Crystal	Symmetry	System	Method	Result
monoclinic KZnInCl6	#5	-	r2SCAN	atomic volume 27.8 Å^3/atom
TiTaNiAl5	P4/mmm	Ge substituting for Al (next to 8 Al and 4 Ta), 1 in 20	HSE06	density of states within about 0.4 eV of the Fermi energy 0.370 states/eV per atom; DOS spin polarization near E_F -8.76 %; net μ_spin per cell 9.851 μ_B; maximum spin magnetic moment on a single atom 1.142 μ_B
tetragonal SrScP	#129	-	HSE03	computed E_g 0.00 eV
KIrF6	-	film with its surfaces parallel to the (11-20) planes, about 8 Å thick (on the ordered crystal's own axes), with Cl for the outermost F	HSE06	total magnetic moment per atom 0.25 μB/atom
tetragonal MgPt5Pd2	#139	(100) slab, 9.7 Å film	SevenNet-0 (machine-learned potential)	surface energy per unit area 1.56 J m-2
tetragonal RuIr3	#139	-	PBEsol	density of states within about 0.4 eV of the Fermi energy 0.879 states/eV per atom
tetragonal HfNi2Si2	#139	substitutional Cd on the Hf site (Cd(Hf)), 1 in 5	LDA	density of states within about 0.4 eV of the Fermi energy 0.516 states/eV per atom
C15 TiCo2	Fd-3m	Ge substituting for Ti, 12.5% Ge	PBEsol	density of states within about 0.4 eV of the Fermi energy 1.391 states/eV per atom; DOS spin polarization near E_F -6.12 %; net μ_spin per cell 1.994 μ_B; maximum spin magnetic moment on a single atom 0.202 μ_B
rhombohedral Sc2Zn2O5	#160	neutral vacant O site (Va(O)) (site 1 of 5), 36-atom cell, from the pure elements	r2SCAN+rVV10	ΔE_f 6.35 eV
tetragonal MoRh4Pt4	#139	(100) slab, 8.2 Å film	HSE06	density of states within about 0.2 eV of the Fermi energy 0.818 states/eV per atom
orthorhombic Sn5Ge9	#44	substitutional Sb on the Sn site (Sb(Sn)) (site 3 of 5), 1 in 10	r2SCAN	density of states within about 0.4 eV of the Fermi energy 0.173 states/eV per atom
monoclinic Sr2Cu7AgAs4	#9	far pair	AM05	density of states within about 0.4 eV of the Fermi energy 0.254 states/eV per atom